Calculated properties

crystal, space group, system, method, remark, formation energy in the +3 charge state with the Fermi level at the valence band maximum [eV], formation energy in the +2 charge state with the Fermi level at the valence band maximum [eV], formation energy in the +1 charge state with the Fermi level at the valence band maximum [eV]
beta-Ga2O3, C2/m, "molybdenum incorporated on the gallium sublattice (Mo_Ga), site 4i at 0.09 0 0.29, in the growth that favours it most", r²SCAN with HSE06 band edges, further charges may be stable, -5.92, -4.17, -1.41